r²SCAN run on InGaZnO4 with an amorphous structure, O atom (bonded to 2 In and 2 Zn; 3.96 Å from the defect) at an O vacancy (charge 0; the missing O was bonded to 1 In and 3 Zn; nearest metals In at 1.5 Å, Zn at 2.0 Å, Zn at 2.1 Å, Zn at 2.2 Å and Ga at 3.9 Å) (remark: such values missed their lab check; a learned potential made the glass) finished: ¹⁷O quadrupole coupling constant (C_Q) = 3.18 MHz, EFG asymmetry parameter η = 0.34
r²SCAN run on alpha-quartz silicon(IV) oxide [P3221], phosphorus at the silicon position, total spin moment of 1 μB in the 0 charge state and 0 μB in the -1 charge state, with a metastable structure in the -1 charge state (remark: one charge is never the lowest (negative U); this method missed its lab check) finished: (0/-1) CTL above the VBM = 4.80 eV, (0/-1) CTL below the CBM = 1.81 eV